orthorhombic ScCrO₂Br₂ (Pmm2) / r2SCAN+U+rVV10 / me*[100] 0.77 mₑ / me*[001] 2.0 mₑ / electron effective mass along [010] 7.0 mₑ